Calculated properties

| formula | symmetry | method | result |
|---|---|---|---|
| C12H17NO3S | P-1 | r2SCAN+rVV10 shifted to the HSE06 gap | principal refractive index at 589 nm (55° from b) 1.56; refractive index at 589 nm in a direction 21° from the a axis 1.75; n (λ = 589 nm, E at 31° to c) 1.80 |
| CrFeGaTi | F-43m | r2SCAN meta-GGA | DOS effective mass m_d* of the conduction band 3.6 m₀; conduction-band effective DOS at 300 K 1.7e+20 cm⁻³; energy of the next same-spin conduction band above the lowest conduction band 0.49 eV; energy separation to the opposite-spin conduction band minimum 0.41 eV; effective mass of a hole (m*_h) 0.52 m₀; valence-band density-of-states effective mass 0.66 m₀ |
| Tl2SnBr6 | I4/m | r2SCAN+rVV10 | energy above the convex hull 0.0 meV/atom; E_coh 2.79 eV atom⁻¹; ρ 5.94 g cm⁻³; energy of formation including the spin-orbit interaction -0.851 eV atom⁻¹ |
| LiTi2I6 | P-1 | r2SCAN+U+rVV10 | total magnetic moment per atom 0.00 μ_B/atom |
| NbNi4Ti5 | P4/mmm | r2SCAN meta-GGA | single-crystal elastic constant C11 228 GPa; single-crystal elastic constant C12 120 GPa; single-crystal elastic constant C13 132 GPa; single-crystal elastic constant C33 205 GPa; single-crystal elastic constant C44 54.0 GPa; single-crystal elastic constant C66 39.3 GPa |
| LiPt4Si3Sr2 | P-4m2 | r2SCAN meta-GGA | platinum 5d occupation number per atom 9.1; occupied Pt 5d band center relative to the Fermi level -3.84 eV; silicon 3p occupation number per atom 3.1; occupied Si 3p band center relative to the Fermi level -3.74 eV |
| SnN2F2 | Cm | r2SCAN+rVV10 | electron effective mass 1.40 m₀ |
| Li2PbMgCl6 | R3 | r2SCAN meta-GGA | mean Bader charge on lithium atoms 0.92 e; mean Bader charge on lead atoms 1.35 e; mean Bader charge on magnesium atoms 1.75 e; mean Bader charge on chlorine atoms -0.82 e |
| C6H8FeN4O3 | P-1 | r2SCAN+rVV10 | DOS effective mass m_d* of the conduction band 13 m₀; conduction-band effective DOS at 300 K 1.1e+21 cm⁻³; energy difference between the first and second conduction bands 0.06 eV; effective mass of a hole (m*_h) 8.9 m₀; valence-band density-of-states effective mass 7.4 m₀; N_V (300 K) 5.1e+20 cm⁻³ |
| Ir2RhSi2 | P-3m1 | r2SCAN meta-GGA | EFG tensor eigenvalue V_zz for Rh -4.36 ×10²¹ V/m²; EFG asymmetry parameter η at the Rh site 0.00; EFG tensor eigenvalue V_zz for Si 2.09 ×10²¹ V/m²; EFG asymmetry parameter η at the Si site 0.00 |
| Rb2Sm2US6 | C2/m | r2SCAN+rVV10 | volume 30.4 Å3/atom |
| CuPt5Zn6 | P2/m | r2SCAN meta-GGA | N(E_F) 0.20 per eV per atom |
| ZrCrSi | Pnma | r2SCAN meta-GGA | shear modulus μ 89.0 GPa; Young's modulus 216 GPa; ν 0.21; ρ 5.77 g cm⁻³; hydrostatic bulk modulus 124 GPa; A^U 0.73 |
| AsCaIO2 | P21/m | r2SCAN meta-GGA | hole mass along the b-axis 0.93 m₀; hole eff. mass (8° from a) 1.8 m₀; effective hole mass along a direction tilted 8° from the normal to the a–b plane 8.8 m₀ |
| Bi4MgO9 | P2/c | r2SCAN shifted to the HSE06 gap | refractive index at 589 nm in a direction 28° from the a axis 2.40; refractive index n along [010] at λ = 589 nm 2.49; n (λ = 589 nm, E at 12° to c) 2.58 |
| Mg16TiAl12 | I-43m | r2SCAN meta-GGA | local magnetic moment on Ti 0.88 μ_B |